Au(CH₄N₂S)(H₂O)⁺ (aq) (linear, singlet, ligand bound by 1 S; ligand, in any protonation state: thiourea) was studied in ωB97M-V/SMD//B3LYP-D4 with no outer waters, where its Au–S(ligand) WBI equals 0.60 and its Wiberg bond index (WBI) of the Au–water bond equals 0.23.